Calculated properties

## YAg9Bi2 (C2/m)
HISS results
density of states within about 0.4 eV of the Fermi level: 0.363 states/eV per atom

## Au3In5Sn (P3m1), neutral In vacancy (site 4 of 5), 36-atom cell
optB88-vdW results
density of states within about 0.4 eV of the Fermi level: 0.366 states/eV per atom

## Y5Ir3 (Cc)
r2SCAN results
density of states within about 0.4 eV of the Fermi level: 0.665 states/eV per atom

## SrAuAg2 (R3m), Mg-for-Ag substitution (10-fold site), 1 in 16
r2SCAN results
density of states within about 0.4 eV of the Fermi level: 0.317 states/eV per atom

## cadmium germanium arsenide (CdGeAs2) (P-4m2)
PBEsol results
density of states within about 0.4 eV of the Fermi level: 0.229 states/eV per atom

## Ag2AuNTe4 (P-421m)
r2SCAN results
density of states within about 0.4 eV of the Fermi level: 0.484 states/eV per atom

## CdSn2Te3 (I4/mmm)
HSE06 results
density of states within about 0.4 eV of the Fermi level: 0.146 states/eV per atom

## Hf3Ge2 (P4/mbm)
r²SCAN+rVV10 results
density of states within about 0.4 eV of the Fermi level: 0.602 states/eV per atom

## La2PtSe (R-3m), Cl-for-Se substitution, 1 in 7
HSEsol results
density of states within about 0.4 eV of the Fermi level: 0.557 states/eV per atom

## ZrTiSi (P31m), neutral Zr vacancy, 27-atom cell
LAK results
density of states within about 0.4 eV of the Fermi level: 0.721 states/eV per atom

## Zr3Co4Ge2Si2 (Immm), neutral Zr vacancy (12-fold site), 33-atom cell
LDA results
density of states within about 0.4 eV of the Fermi level: 0.815 states/eV per atom

## TiTa2NbC3 (R3m)
mBEEF results
density of states within about 0.4 eV of the Fermi level: 0.464 states/eV per atom

## Fe6Pt2PdNi (P4mm), Ru-for-Fe substitution (site 1 of 6), 16.7% Ru
BLYP results
density of states within about 0.4 eV of the Fermi level: 1.082 states/eV per atom
spin polarisation near the Fermi level: -41.01 %
net spin moment of the cell: 14.53 μB
largest spin moment on one atom: 2.936 μB

## TiPd7Cu4 (P-3m1)
LDA results
density of states within about 0.4 eV of the Fermi level: 0.656 states/eV per atom

## rocksalt gallium telluride
PBEsol+D3(BJ) results
remark: doubtful
density of states within about 0.4 eV of the Fermi level: 0.468 states/eV per atom

## Mg4PdAg2 (R-3m)
HISS results
density of states within about 0.4 eV of the Fermi level: 0.279 states/eV per atom